DFT results

organosilicate glass (SiCOH) with CH3/Si = 1/3 (Si30C10O55H30 model), one HF molecule by PBE0-D3(BJ) on r²SCAN+rVV10 geometries (remark: not checked against measurements; the glass is a bond-switching model; in some cells a lower path may be missing, or the gas only turns or shifts at the saddle) → overall permeation barrier along the optimal minimum-energy path (MEP) through the glass, referenced to the isolated gas species (5-cell median) -0.12 eV, energy barrier for diffusion along the easiest path through the glass (highest point minus lowest-energy site, median of 5 supercells) 0.39 eV
amorphous SiO2, one CH4 molecule, at one cell's bottleneck, in a ring of 9 Si and 9 O atoms, centred 2.05 Å from the nearest atom of the undisturbed glass, closest contact H to O 1.96 Å by rev-vdW-DF2 on r²SCAN+rVV10 geometries (remark: not checked against measurements; a learned potential made the glass) → permeation barrier (highest point on the lowest-barrier path through the glass, relative to the free gas) 1.67 eV, bottleneck energy of the easiest diffusion path through the glass, relative to the most stable site 2.06 eV
hydrogenated amorphous silicon carbide (SiC:H) with 42% H (modelled as Si40C44H60), one Ar atom, at one cell's bottleneck, in a ring of 9 Si and 9 C atoms, centred 1.56 Å from the nearest atom of the undisturbed glass, closest contact Ar to H 2.09 Å by r²SCAN+rVV10 (remark: not checked against measurements; the glass is a bond-switching model) → permeation barrier (highest point on the lowest-barrier path through the glass, relative to the free gas) 2.21 eV, bottleneck energy of the easiest diffusion path through the glass, relative to the most stable site 2.51 eV, ZPVE contribution to the permeation energy barrier 0.03 eV
hydrogenated a-C containing 36 atom % H (C96H54 supercell), one CH4 molecule, one cell's permeation bottleneck, inside a ring of 28 C, center 1.35 Å from the nearest original glass atom position, tightest contact 1.75 Å from H to H by r²SCAN on r²SCAN+rVV10 geometries (remark: not checked against measurements; the glass is a bond-switching model) → permeation barrier (highest point on the lowest-barrier path through the glass, relative to the free gas) 2.74 eV, bottleneck energy of the easiest diffusion path through the glass, relative to the most stable site 2.05 eV
Si32C16O48H32 model of organosilicate glass (SiCOH) in which one bridge in four is CH2, one triplet O2 molecule by PBE0-D3(BJ) on r²SCAN+rVV10 geometries (remark: not checked against measurements; the glass is a bond-switching model; the search can miss sites where the gas takes an electron or reacts) → overall permeation barrier along the optimal minimum-energy path (MEP) through the glass, referenced to the isolated gas species (5-cell median) 0.51 eV, energy barrier for diffusion along the easiest path through the glass (highest point minus lowest-energy site, median of 5 supercells) 0.73 eV
borophosphosilicate glass (BPSG) with 3 B and 2 P atoms per 14 Si atoms (Si28B6P4O75 cell), one Kr atom, site: one cell's bottleneck, ring: 7 Si, 1 B, 8 O, center to nearest atom of undisturbed glass: 1.66 Å, shortest contact: Kr–B 2.58 Å by r²SCAN on r²SCAN+rVV10 geometries (remark: not checked against measurements; the glass is a bond-switching model) → permeation barrier (highest point on the lowest-barrier path through the glass, relative to the free gas) 2.63 eV, bottleneck energy of the easiest diffusion path through the glass, relative to the most stable site 2.65 eV
amorphous SiOC (9 at.% C, no H, modeled as Si42C10O64), one N2 molecule, one amorphous cell, at its Si12C1O11 ring bottleneck, nearest atom 2.82 Å from the center in the gas-free matrix, minimum penetrant–matrix distance N–O 2.90 Å by r²SCAN on r²SCAN+rVV10 geometries (remark: not checked against measurements; the glass is a bond-switching model; for the intact gas, which may also react with the glass; the top is approximate, as no saddle converged) → permeation barrier (highest point on the lowest-barrier path through the glass, relative to the free gas) 0.09 eV, bottleneck energy of the easiest diffusion path through the glass, relative to the most stable site 0.16 eV
organosilicate glass (SiCOH) with two methyl groups to three Si (modelled as Si27C18O45H54), one NH3 molecule, at one cell's bottleneck, centred 1.9 Å from the nearest atom of the undisturbed glass, closest contact H to H 2.11 Å by r²SCAN on r²SCAN+rVV10 geometries (remark: not checked against measurements; the glass is a bond-switching model; what the saddle joins is unconfirmed; the barrier is only a lower bound for its path; a lower path may be missing) → permeation barrier (highest point on the lowest-barrier path through the glass, relative to the free gas) 0.13 eV, bottleneck energy of the easiest diffusion path through the glass, relative to the most stable site 0.34 eV
Si2N2O in non-crystalline form, one H2 molecule, site: one cell's bottleneck, ring: 5 Si, 4 N, 1 O, center to nearest atom of undisturbed glass: 1.87 Å, shortest contact: H–N 1.93 Å by PBE0-D3(BJ) on r²SCAN+rVV10 geometries (remark: not checked against measurements; a learned potential made the glass) → permeation barrier (highest point on the lowest-barrier path through the glass, relative to the free gas) 1.50 eV, bottleneck energy of the easiest diffusion path through the glass, relative to the most stable site 1.65 eV
amorphous SiCN:H with a hydrogen content of 39 at.% (simulation cell Si36N22C28H54), one HF molecule, at one supercell's bottleneck, with a closest H–N contact of 1.97 Å and its centre 1.35 Å from the nearest atom of the empty host by PBE0-D3(BJ) on r²SCAN+rVV10 geometries (remark: not checked against measurements; the glass is a bond-switching model; for the intact gas, which may also react with the glass; what the saddle joins is unconfirmed; the barrier is only a lower bound for its path; a lower path may be missing) → permeation barrier (highest point on the lowest-barrier path through the glass, relative to the free gas) 0.57 eV, bottleneck energy of the easiest diffusion path through the glass, relative to the most stable site 1.34 eV
Si4O5N2 in non-crystalline form, one He atom, one amorphous cell, at its Si7N1O6 ring bottleneck, nearest atom 1.94 Å from the center in the gas-free matrix, minimum penetrant–matrix distance He–O 2.20 Å by r²SCAN on r²SCAN+rVV10 geometries (remark: not checked against measurements; a learned potential made the glass) → permeation barrier (highest point on the lowest-barrier path through the glass, relative to the free gas) 0.65 eV, bottleneck energy of the easiest diffusion path through the glass, relative to the most stable site 0.64 eV
H-containing amorphous SiBCN (8 at.% H, simulated as Si28B24N54C8H10), one H2 molecule, at the bottleneck of one cell, ring of 4 Si, 5 B and 9 N atoms, centered 1.78 Å from the nearest atom of the unperturbed glass, shortest contact H–H 1.84 Å by rev-vdW-DF2 on r²SCAN+rVV10 geometries (remark: not checked against measurements; the glass is a bond-switching model; for the intact gas, which may also react with the glass) → permeation barrier (highest point on the lowest-barrier path through the glass, relative to the free gas) 0.12 eV, bottleneck energy of the easiest diffusion path through the glass, relative to the most stable site 0.31 eV